{"compound": "Pt2Si3(10-10) [P63/mmc]/Pt2Si(100) [I4/mmm]", "method": "r²SCAN+rVV10", "work of separation [J/m^2]": 2.50, "shortest film–substrate distance [Å]": 2.31, "contact potential [eV]": -0.35}
{"compound": "Bi4Se3(0001) [R-3m]/RbNdO2(0001) [R-3m]", "method": "r²SCAN+rVV10", "remark": "this method failed a lab check: work of separation", "work of separation [J/m^2]": 0.34}
{"compound": "WTeS/WTeSe van der Waals heterostructure", "method": "r²SCAN+rVV10 with HSE06 band edges", "remark": "this method failed a lab check: barrier for holes", "valence band offset (WTeSe relative to WTeS) [eV]": 0.601}
{"compound": "largely disordered Pb3Zr–Al2O3 interface, with 4.5 O/nm² at the interface", "method": "r²SCAN with HSE06 band edges", "remark": "a learned potential made the glass; doubtful", "barrier height ΦBp [eV]": 3.69}
{"compound": "MoSi2(001) [I4/mmm]/InTaO4(010) [P2/c]", "method": "r²SCAN+rVV10", "shortest film–substrate distance [Å]": 1.71, "interface dipole potential step ΔV [eV]": 0.89}
{"compound": "amorphous Ta0.6Sm0.4O2.1 on GaN", "method": "dielectric-dependent PBE0", "remark": "a learned potential made the glass; 4f levels left out", "calculated dielectric film band gap (Eg) [eV]": 5.773}
{"compound": "Sb2Se3(100) [Pnma]/IrP3(110) [Im-3]", "method": "r²SCAN+rVV10", "work of separation [J/m^2]": 0.88, "shortest film–substrate distance [Å]": 2.30, "interface dipole potential step ΔV [eV]": 0.43}
{"compound": "crystalline IrRu on amorphous Al2O3 with 2 O/nm² between them", "method": "r²SCAN with HSE06 band edges", "remark": "a learned potential made the glass; doubtful", "barrier height ΦBp [eV]": 3.131}
{"compound": "F-43m CdTe(110) on P-4m2 HgCdTe2(112) [zincblende (110)], fit 3", "method": "r²SCAN+rVV10 with HSE06 band edges", "remark": "not checked against measurements", "valence band offset (CdTe relative to HgCdTe2) [eV]": -0.21, "conduction band offset (CdTe relative to HgCdTe2) [eV]": 0.64}
{"compound": "YH2(111) [Fm-3m]/MnIr(110) [P4/mmm]", "method": "r²SCAN+rVV10", "work of separation [J/m^2]": 2.74, "shortest film–substrate distance [Å]": 1.70, "contact potential [eV]": -1.96}
{"compound": "interface of InAlN (In content 12.5%) with AlGaN (Al content 87.5%), (0001) orientation, at the in-plane lattice constant of GaN", "method": "HSE06 + SOC", "remark": "this method failed a lab check: barrier for holes", "valence band offset (In0.125Al0.875N relative to Al0.875Ga0.125N) [eV]": -0.034}
{"compound": "Rb2Se(111) [Fm-3m]/Si(111) [Fd-3m]", "method": "r²SCAN+rVV10", "shortest film–substrate distance [Å]": 2.31}